Simulation summary

We ran r2SCAN on RhAl [Pm-3m] (in tension along [100], other stresses relaxed) (remark: past the first instability in r2SCAN) and found that its energy relative to the unstrained structure at 57.5% tensile strain is 1114.2 meV/atom, its energy relative to the unstrained structure at 60% tensile strain is 1186.3 meV/atom and its energy relative to the unstrained structure at 62.5% tensile strain is 1257.2 meV/atom.

When the reaction Al(CH3CH(CH2)CH3)2(CH3)* → Al(CH3CH(CH2)CH3)(CH3)* + CH3CH(CH2)CH3* on Al-terminated D023-ZrAl3(110) is calculated with rev-vdW-DF2 (remark: this method puts whole depositions too far uphill), the ΔE of reaction with adsorbates at infinite separation is -0.13 eV.

When a short-circuited Au(110)/Hf₀.₅Zr₀.₅O₂(001)/Au(110) capacitor with a polar Pca2_1 film (film thickness 8 cation planes, chemically ordered alloy, face-centered cubic gold strained in-plane to match the film, atomically sharp interfaces, single-domain state, P measured from cubic fluorite) is calculated with r2SCAN+rVV10 (remark: not checked against measurements; the electrode is strained by up to 6.0%; an electrode reconstructed), the ratio of the out-of-plane polarization in the middle of the film to that of the bulk is 102 %.

When the etch step (*Si)2(*SiF)SiF + Cl2(g) → (*Si)2SiClF + *SiClF (Cl2 breaking the Si-Si dimer bond) on F-terminated Si(100)-(2×1) (one F per dimer atom) (simulation cell of 1.18 nm²) is calculated with r2SCAN+rVV10, the transition-state Si-Cl distance, shorter of the two bonds made is 2.64 Å, the Si-Cl bond length at the saddle point, longer of two new bonds is 4.60 Å, the TS bond distance of the Cl–Cl bond cleaved in the reaction is 2.13 Å and the TS bond distance of the Si–Si bond cleaved in the reaction is 2.66 Å.

We ran r2SCAN on beryllium interstitial in amorphous Ir₄₅Ta₅₅ (largest interstitial voids as initial sites, relaxed, arithmetic mean over sites) (remark: a learned potential made the glass) and found that its Be magmom at the transition state of the easiest hop is 0 μB and its nearest-neighbour distance of Be at the saddle point of the lowest-barrier hop is 2.17 Å.

We ran r2SCAN+rVV10 on the band of the free O-H stretch of hydrogen-bonded OH2 bonded to Mg (one mode per cell) at the reacting site before the step Mg-O-H* + Hf(NMe2)4 → Mg-O-Hf(NMe2)3* + HNMe2 (earlier: MgCp2 binds at O-H and loses Cp as CpH, then H2O replaces the grafted group's Cp with OH, releasing CpH) on alpha-cristobalite SiO₂ (101) surface carrying 4.9 × 10¹⁴ single silanols/cm² (in-plane cell area of 1.6 nm²) (remark: such values missed their lab check in r2SCAN+rVV10; other bonds also changed, which the equation doesn't show) and found that its harmonic vibrational frequency is 3831 cm⁻¹ and its ω_harm (D in place of H) is 2791 cm⁻¹.

When the elementary step Rh(acac)(CO)* → Rh(CO)* + acac* over Rh(100) (acac: acetylacetonate) is calculated with optB88-vdW//rev-vdW-DF2 (remark: the same calculation in rev-vdW-DF2 missed its lab check), the transition-state energy relative to the adsorbed reactant is 0.84 eV.

We ran LC-ωPBE-D3(BJ)/SMD//B3LYP-D4 on the wet-etch reaction in which aqueous HF₂⁻ breaks the Si-Si bond of silicon modeled as a Si(OH)₃-SiH₂SiH₃ cluster (1 M etchant, 3 more waters treated explicitly, associative channel, distinct from the lowest-lying path found) (remark: this method missed its lab check) and found that its Gibbs free energy barrier at 25 °C (largest rise from the reactants or any preceding minimum) is 71.8 kJ/mol.